Simulation summary

| Formula | Symmetry | Case | Method | Result | observed |
|---|---|---|---|---|---|
| rhombohedral Ru₄PbSi₃ (ruthenium lead silicide) | R3, #146 | lattice fixed to that of Ru₄GeSi₃ | PBE | computed band gap Eg 0.00 eV | - |
| CdCo4O5 | I-4m2 | - | PBEsol | average DOS within approximately ±0.2 eV of the Fermi level 0.904 states/eV per atom; spin polarisation of the electronic states near the Fermi level -39.95 %; highest spin magnetic moment among all atomic sites 2.390 Bohr magnetons | - |
| monoclinic V₄Nb₂N₃ (vanadium niobium nitride) | C2/m, #12 | - | MACE-MPA-0 (machine-learned potential) | arithmetic mean of the Voigt and Reuss shear moduli 86.26 GPa; polycrystalline Young's modulus (Hill) 233.3 GPa; VRH Poisson's ratio 0.352; speed of sound (longitudinal, polycrystalline) 7.450 km s⁻¹; transverse sound velocity vt of the polycrystalline aggregate 3.556 km s⁻¹; θD from the mean sound velocity 524.9 K | - |
| monoclinic Pt₃PdSiGe₃ | Pm, #6 | (010) plane strained biaxially by +0.8% | PBE+rVV10L | average DOS within approximately ±0.2 eV of the Fermi level 0.253 states/eV per atom | - |
| rhombohedral ordered PbZr₀.₅Ti₀.₅O₃ | R3m, #160 | - | r2SCAN | energy relative to the P4/mmm phase -36.66 meV/atom | - |
| rhombohedral Nd₂Co₁₇B₃ (neodymium cobalt boride) | R3̄m, #166 | - | PBE | V/N 12.2 Å³ per atom | - |
| Zn5HgSTe5 | Cm | - | PBEsol | E_form -0.37 eV per atom | - |
| hexagonal AlN (aluminum nitride) | P6₃/mmc, #194 | - | LDA | E_form -1.19 eV per atom | AlN (hexagonal, P63mc): formation enthalpy = -318 kJ/mol (298 K) |